First-principles data

Hf2Pd [I4/mmm], (110) surface, 11.5 Å film
functional: PBE
work function Φ: 3.87 eV